[r2SCAN meta-GGA] AcAlMoO6 in P312: effective mass of holes in the a–b plane = 3.0 mₑ, c-axis hole mass m_h,c = 1.2 mₑ
[r²SCAN+rVV10] tetragonal CeP₂S₆ in P4₂/m: mean Bader charge on cerium atoms = 1.98 e, mean Bader charge on phosphorus atoms = 1.39 e, mean Bader charge on sulfur atoms = -0.79 e
[r2SCAN meta-GGA] Cu3WO6 in Pa-3: magnetization M = 0.0 μB/atom
[r2SCAN meta-GGA] rhombohedral Sc-Au-Zn compound ScAu₆Zn₈ in R3̄: Sc 3d projected DOS at the Fermi level (states/eV per Sc atom) = 0.61, Au 5d projected DOS at the Fermi level (states/eV per Au atom) = 0.049, Zn 3d projected DOS at the Fermi level (states/eV per Zn atom) = 0.006
[r2SCAN meta-GGA] tetragonal chromium boride (Cr₃B₂) in P4/mbm: DOS at the Fermi level = 0.66 per eV per atom
[r2SCAN meta-GGA] hexagonal cesium aluminum hydride (Cs₃Al₂H₉) in P6₃/mmc: average volume per atom = 18 Å^3/atom
[r2SCAN meta-GGA] hexagonal potassium chromium aluminum hydride (KCrAlH₆) in P6̄m2: Néel temperature = 135 K, T_MFA = 164 K, paramagnetic Curie temperature θ_p = 136 K, width of the magnon spectrum = 50 meV, speed of the fastest magnons = 8.8 km s⁻¹, lowest magnon velocity = 3.0 km s⁻¹
[r2SCAN meta-GGA] tetragonal Ba-Sr-Ca-Pt compound Ba₂SrCaPt in P4/mmm: ρλ along the worst axis = 32.7 ×10⁻¹⁶ Ω m²
[r2SCAN meta-GGA] ZrMnNiSi2 in I-4m2: bare plasma frequency ω_pl = 1.93 eV, root-mean-square Fermi velocity = 2.06 ×10⁵ m/s, figure of merit ρ_0λ = 29.4 ×10⁻¹⁶ Ω m², smallest principal plasma frequency = 1.76 eV, Drude plasma energy (maximum over directions) = 2.25 eV, product of bulk resistivity and mean free path (ρ_0λ) along the optimal axis = 23.9 ×10⁻¹⁶ Ω m²
[r²SCAN+rVV10] orthorhombic barium cerium telluride (Ba₃CeTe₇) in Imm2: distance to the convex hull = 60 meV atom⁻¹, cohesive energy = 4.12 eV atom⁻¹, crystal density = 5.77 g/cc, spin-orbit-corrected formation energy per atom = -1.525 eV atom⁻¹
[r²SCAN+rVV10] monoclinic Ba₅Sb₅As₂ in C2/m: DOS at the Fermi level = 0.39 per eV per atom
[r2SCAN meta-GGA] tetragonal Ti-Mn-Cu compound Ti₄MnCu₃ in P4/mmm: slope of ln(magnetic moment) vs. ln(volume) = 2.17, B = 149 GPa
[r2SCAN meta-GGA] orthorhombic Sr-Pd-Ag compound SrPdAg in Cmcm: Sr 4d projected DOS at the Fermi level (states/eV per Sr atom) = 0.37, Pd 4d projected DOS at the Fermi level (states/eV per Pd atom) = 0.11, Ag 4d projected DOS at the Fermi level (states/eV per Ag atom) = 0.047
[r²SCAN+rVV10 shifted to the HSE06 gap] monoclinic C₅H₇Br₂ClN₂O in P2₁/c: refractive index n (λ → ∞) = 1.80, high-frequency relative permittivity = 3.24, real part of the complex refractive index at 589 nm = 1.86, double refraction at long wavelengths = 0.364, Δn(589 nm) = 0.429, Abbe number = 17
[r²SCAN+rVV10] monoclinic C₁₆H₁₃Cl₂N₃S in C2/c: distance to the convex hull = 286 meV atom⁻¹, cohesive energy = 4.99 eV atom⁻¹, crystal density = 1.56 g/cc
[r2SCAN meta-GGA] tetragonal Mn-Pd-Ag compound Mn₃Pd₁₂Ag in P4/mmm: elastic stiffness constant C11 = 200 GPa, elastic stiffness constant C12 = 143 GPa, elastic stiffness constant C13 = 141 GPa, elastic stiffness constant C33 = 202 GPa, elastic stiffness constant C44 = 77.6 GPa, elastic stiffness constant C66 = 80.5 GPa